[PBEsol] GaAl2B2Sb5 (space group R3m), -1.5% uniaxial strain along [0001], other dimensions held: lowest optical phonon at the zone centre (negative if imaginary) = 33.73 cm⁻¹
[PBEsol] Mg2HfTiO6 (space group #146), +0.75% uniaxial strain parallel to [0001]: lowest optical phonon at the zone centre (negative if imaginary) = 185.9 cm⁻¹, mean electronic relative permittivity = 4.728, long-wavelength refractive index (mean over directions) = 2.174, birefringence (extraordinary less ordinary index) = -0.046
[WC] MgHfN2 (space group #141): lowest optical phonon at the zone centre (negative if imaginary) = 130.1 cm⁻¹
[HSE06] cubic Laves phase TaCr2, ε_biax = +0.75% in the (111) plane: lowest optical phonon at the zone centre (negative if imaginary) = 152.5 cm⁻¹
[MACE-MPA-0 (machine-learned potential)] Rb2MgSiS4 (space group #121): lowest optical phonon at the zone centre (negative if imaginary) = 24.24 cm⁻¹
[HSE06] MgZn2Sb2 (space group P-3m1): lowest optical phonon at the zone centre (negative if imaginary) = 48.01 cm⁻¹
[PET-MAD-S 1.6 (machine-learned potential)] Ag2AlAsS4 (space group #1), ε_biax = +0.8% in the (001) plane: lowest optical phonon at the zone centre (negative if imaginary) = 30.76 cm⁻¹
[SevenNet-0 (machine-learned potential)] cubic BP, under +3% shear between [110] and [001]: lowest optical phonon at the zone centre (negative if imaginary) = 570.3 cm⁻¹
[HSE06] Be2SnGeAs4 (space group #82): lowest optical phonon at the zone centre (negative if imaginary) = 93.30 cm⁻¹
[PBEsol] HfSeH2 (space group #31): lowest optical phonon at the zone centre (negative if imaginary) = 101.1 cm⁻¹
[r2SCAN] Cs2CaCl2I2 (space group #139), +3% [100] uniaxial strain, lateral dimensions fixed: lowest optical phonon at the zone centre (negative if imaginary) = 29.85 cm⁻¹, mean electronic relative permittivity = 2.791, long-wavelength refractive index (mean over directions) = 1.671
[PET-OMAD-S (machine-learned potential)] TaW7 (space group #123): lowest optical phonon at the zone centre (negative if imaginary) = 125.0 cm⁻¹